DFT results

AlFeMn7Ta3 (P3m1) by SOGGA → density of states within about 0.4 eV of the Fermi level 1.193 states/eV per atom, spin polarisation near the Fermi level -0.01 %, largest spin moment on one atom 0.630 μB